Computed values

HSE06 hybrid DFT run on 4H-CSi, Si-F pair (Si_{C}–F_{C}), 4H polytype, charge 0, spin 1/2, on the quasi-cubic site of C and the quasi-cubic site of C, about C1 symmetry, nucleus: C with 4 Si at 1.86 to 1.89 Å, 4.98 Å from the atom with the most spin finished: principal ¹³C hyperfine coupling constant of smallest magnitude = 23.1 MHz, A(¹³C) principal value (second largest in magnitude) = 23.3 MHz, largest-magnitude principal component of the carbon-13 HFC tensor = 29.0 MHz, core-polarization correction to the ¹³C Fermi-contact hyperfine coupling = -1.54 MHz